First-principles data

r2SCAN gives Mn8Fe3NiAs4 (P-43m) (remark: doubtful: it includes the strain energy of another functional's geometry) an enthalpy of mixing ΔH_mix from the F-43m end members Mn2FeAs and Mn2NiAs of 18.49 meV/atom.